First-principles data

[GGA-PBE] Pb2RuSnO6 (space group C2/m): magnetic moment per atom = 0.20 μ_B/atom
[r²SCAN] Rb6MnO4 (space group P63mc): magnetic moment per atom = 0.00 μ_B/atom
[PBE0@PBE] Ag2AlBZrO6 (space group R3m): calculated direct band gap = 3.318 eV
[GGA-PBE] CdNiSeTe (space group Cm) (remark: doubtful: it includes the strain energy of another functional's geometry): ΔEf = -0.24 eV/atom